First-principles data

compound	symmetry	system	theory	result
Mo₂Si₅C₇	No. 160	+3% biaxial strain parallel to (0001), zero out-of-plane strain	DFT-PBEsol	average nearest-neighbor distance ⟨d_NN⟩ 1.942 Å; shortest Si–neighbor distance in the first coordination shell 1.910 Å; d_max from Si to its first coordination shell 1.940 Å
InGaPSb	No. 160	applied [0001]–[1-100] shear of +4.5%	DFT-PBE	average nearest-neighbor distance ⟨d_NN⟩ 2.589 Å; shortest P–neighbor distance in the first coordination shell 2.549 Å; d_max from P to its first coordination shell 2.580 Å
ordered Ge₁.₅Si₁.₅N₄	No. 6	+2.25% biaxial strain parallel to (001), zero out-of-plane strain	DFT-PBEsol	average nearest-neighbor distance ⟨d_NN⟩ 1.785 Å; shortest Ge–neighbor distance in the first coordination shell 1.834 Å; d_max from Ge to its first coordination shell 1.886 Å
HfNbN₂	No. 187	+2% [11-20] uniaxial strain, lateral dimensions fixed	DFT-PBEsol	average nearest-neighbor distance ⟨d_NN⟩ 2.213 Å; shortest Nb–neighbor distance in the first coordination shell 2.201 Å; d_max from Nb to its first coordination shell 2.220 Å
TiRuO₄	No. 14	+3% biaxial strain parallel to (010), zero out-of-plane strain	DFT-PBE	average nearest-neighbor distance ⟨d_NN⟩ 2.009 Å; shortest O–neighbor distance in the first coordination shell 2.008 Å; d_max from O to its first coordination shell 2.132 Å
MoReS₄	-	isolated sheet, biaxial in-plane strain ε = -0.75%	DFT-PBE	average nearest-neighbor distance ⟨d_NN⟩ 2.396 Å; distance between the outermost atomic planes 3.297 Å; shortest Re–neighbor distance in the first coordination shell 2.381 Å; d_max from Re to its first coordination shell 2.413 Å
SrPbPCl	-	isolated sheet	DFT-PBEsol	average nearest-neighbor distance ⟨d_NN⟩ 2.812 Å; distance between the outermost atomic planes 4.798 Å; lattice parameter a 4.164 Å; average Cl-site bond length (3 nearest neighbors) 2.839 Å
PbTiO₂Se	No. 123	with the lattice vectors of PbTiO₂S	DFT-PBE	average nearest-neighbor distance ⟨d_NN⟩ 2.251 Å; average Se-site bond length (6 nearest neighbors) 2.703 Å